{"compound": "MnAl3", "space_group": "P42/mnm", "system": "(314) surface", "method": "DFT (r2SCAN)", "surface energy σ [J/m²]": 1.57}
{"compound": "Cd4ZnTe5", "space_group": "I-4", "method": "r2SCAN+rVV10", "volume per atom [Å3/atom]": 33.2}
{"compound": "KCl5", "space_group": "P-1", "system": "(101) surface plane", "method": "r2SCAN+rVV10", "surface energy σ [J/m²]": 0.14}
{"compound": "Zr2TcIr", "space_group": "Fm-3m", "method": "DFT (r2SCAN)", "D_calc [g/cm³]": 11.14, "energy relative to competing phases [meV/atom]": -65, "energy of cohesion [eV/atom]": 6.97, "total density of states (TDOS) at EF [per eV per atom]": 0.22}
{"compound": "CaHoV2O6", "space_group": "Pc", "method": "hybrid DFT (HSE06)", "D_calc [g/cm³]": 6.15, "energy relative to competing phases [meV/atom]": 10}
{"compound": "SrPb3Hf3TeO13", "space_group": "R3m", "system": "no spin", "method": "DFT (r2SCAN)", "ΔEf [eV/atom]": -2.56}
{"compound": "Ni2SiO4", "space_group": "Fd-3m", "system": "(311) surface", "method": "r2SCAN+U", "surface energy σ [J/m²]": 1.96}
{"compound": "Cd2OTe", "space_group": "I-42d", "method": "r2SCAN+rVV10", "volume per atom [Å3/atom]": 23.4}
{"compound": "LuSnSbO6", "space_group": "P312", "method": "DFT (r2SCAN)", "clamped-ion permittivity ε∞ computed with the r2SCAN functional": 4.40}
{"compound": "Cu4P3Se4", "space_group": "P-1", "method": "DD-r2SCANH with spin-orbit coupling", "calculated band-gap energy [eV]": 1.65}
{"compound": "ZnBeGe2N4", "space_group": "Pc", "method": "DFT (r2SCAN)", "D_calc [g/cm³]": 5.59, "energy relative to competing phases [meV/atom]": 23, "energy of cohesion [eV/atom]": 4.55}
{"compound": "Nd2(CN2)3", "space_group": "R-3c", "method": "DFT (r2SCAN)", "rigidity modulus [GPa]": 16.4, "modulus of elasticity [GPa]": 46}
{"compound": "hafnon (HfSiO4)", "method": "DD-r2SCANH with spin-orbit coupling", "calculated band-gap energy [eV]": 8.62, "experiment": "HfSiO4 (amorphous): band gap = 6.0 eV"}
{"compound": "Hg3Te2Br2", "space_group": "I2_13", "system": "(310) surface plane", "method": "r2SCAN+rVV10", "surface energy σ [J/m²]": 0.35}
{"compound": "MnFeGa", "space_group": "Pnma", "method": "r2SCAN+DMFT at 600 K with a fixed double counting, paramagnetic", "gap in the paramagnetic DMFT spectral function [eV]": 0.0, "maximum DMFT instantaneous local moment √⟨m_z²⟩ [μ_B]": 3.26, "long-lived local magnetic moment (DMFT) [μ_B]": 2.92}
{"compound": "K2AlH5", "space_group": "P4/mmm", "method": "DFT (r2SCAN)", "H2 release energy [eV per molecule]": 0.89, "mass of H2 liberated in step 1 per unit mass of starting material [%]": 0.91}